First-principles data

compound & symmetry & system & functional & calculated minimum direct energy gap [eV] & lab value \\
\hline
zinc-blende GaP & #216 & - & GLLB-SC & 3.039 & smallest direct gap 2.78 eV (zincblende, 300 K) \\
berndtite (S$_{2}$Sn) & #164 & (0001) in-plane biaxial strain of +1% & PBEsol+D3 & 1.400 & unstrained S2Sn (CdI2 type (C6), P-3m1): smallest direct gap 2.88 eV (direct transition, optical absorption) \\
LiCoO2 & P63mc & - & GW (G0W0@PBE) & 1.954 & - \\
GeSe & - & freestanding sheet, both in-plane lattice constants changed by +1.5% & HSE06@PBE & 1.377 & - \\
Mg$_{2}$O$_{3}$Zn & #164 & - & HSE06@PBE & 4.806 & - \\
AgTeTl & #62 & (001) biaxial strain, ε$_{∥}$ = +1.6%, ε$_{⊥}$ = 0 & HSE06@PBE & 1.177 & - \\
SnTeO4 & Cmmm & - & LDA & 1.830 & - \\
ordered BaZr$_{0.5}$Ti$_{0.5}$O$_{3}$ & #38 & +3.38% [010]/[100] shear strain & GLLB-SC & 5.190 & - \\